DFT results

A neutral Zn vacancy in Gd2ZnO4 [C2/m] (28-atom cell, from the pure elements) was studied in MACE-MPA-0 (machine-learned potential), where its defect formation energy equals 3.46 eV.

The neutral La vacancy (V_La) in In₂Ni₄LaCa [Pmm2] (32-atom cell, μi = μi(pure element)) was studied in DFT (r2SCAN), where its defect formation energy equals 3.12 eV.

Within DFT-PBEsol, the neutral Zr vacancy (V_Zr) (6-fold site) in Zr₃C₂ [R3̄m] (supercell size: 35 atoms, chemical potential limit: C-rich) is found to have a defect formation energy of 6.38 eV.

Within rev-vdW-DF2, a neutral native Ta interstitial (Taᵢ) in TaHf₃Se₈ [P3̄m1] (36-atom cell, μi = μi(pure element)) (remark: doubtful: it includes the strain energy of another functional's geometry) is found to have a defect formation energy of 1.16 eV.

Within r2SCAN+rVV10, neutral Co on the Ni site (Co_Ni) in Ni₄CoFeS₈ [I4̄m2] (28-atom cell, μi = μi(pure element)) is found to have a defect formation energy of -0.12 eV.

Within DFT-PBEsol, the neutral Ga vacancy (V_Ga) in Ga₂CuTi₆ [P6̄2m] (27-atom cell, μi = μi(pure element)) is found to have a defect formation energy of 2.80 eV.

Within SCAN+rVV10, the neutral N vacancy (V_N) (site 2 of 6) in Al₅GaN₆ [Amm2] (48-atom cell, μi = μi(pure element)) (remark: doubtful: it includes the strain energy of another functional's geometry) is found to have a defect formation energy of 6.05 eV.

A neutral Te vacancy (6-fold site) in La4Te7 [Cmm2] (33-atom cell, La-rich) was studied in r2SCAN+D3(BJ)-ATM (remark: doubtful: it includes the strain energy of another functional's geometry), where its defect formation energy equals -1.10 eV.

Within DFT-PBEsol, a neutral O interstitial in Ti6NO2 [P-31m] (27-atom cell, from the pure elements) is found to have a defect formation energy of -4.86 eV.

The neutral Se vacancy (V_Se) in Bi₂Sc₂K₂Se [I4/mmm] (35-atom cell, μi = μi(pure element)) was studied in hybrid DFT (HSE06) (remark: doubtful: it includes the strain energy of another functional's geometry), where its defect formation energy equals 3.60 eV.

A neutral Rh-on-Au antisite (site 1 of 2) in Ba8RhAu4 [R-3m] (26-atom cell, from the pure elements) was studied in rev-vdW-DF2 (remark: doubtful: it includes the strain energy of another functional's geometry), where its defect formation energy equals 2.54 eV.

The neutral P vacancy (V_P) (next to 2 Al and 2 In) in Al₇InP₃As₅ [Cm] (48-atom cell, μi = μi(pure element)) was studied in DFT-PBEsol, where its defect formation energy equals 2.99 eV.

The neutral O vacancy (V_O) (next to 4 La) in TaLa₆O₁₂ [R3̄] (38-atom cell, μi = μi(pure element)) was studied in hybrid DFT (HSE06) (remark: doubtful: it includes the strain energy of another functional's geometry), where its defect formation energy equals -2.00 eV.

Within MS1, neutral Y on the vanadium site (Y_V) in VYN₂ [P6₃/mmc] (32-atom cell, μi = μi(pure element)) is found to have a defect formation energy of 0.41 eV.

Within DFT-PBEsol, the neutral S vacancy (V_S) (next to 1 Ga and 3 In) in GaIn₅S₈ [I4̄] (28-atom cell, μi = μi(pure element)) is found to have a defect formation energy of 1.62 eV.

The neutral Ti vacancy (V_Ti) (site 3 of 6) in NiPtTi₆Si₈ [Pm] (32-atom cell, μi = μi(pure element)) was studied in PET-MAD-S 1.6 (machine-learned potential), where its defect formation energy equals 2.73 eV.